## TlTa3O8F2 (space group Cmmm), (021) surface
r2SCAN results
remark: may be polar
surface formation energy: 1.01 J m⁻²